DFT results

Mo2CrNbN4 (P-3m1) by r²SCAN -> bulk modulus 353 GPa
orthorhombic Ge3NbRu4 (Pmmm) by PET-MAD-S 1.6 (machine-learned potential) -> bulk modulus 196 GPa
Al5Sc3 (Cmmm) by HSE06 -> bulk modulus 84 GPa
In4AlAs2Sb3 (Imm2) by GGA-PBEsol -> bulk modulus 49 GPa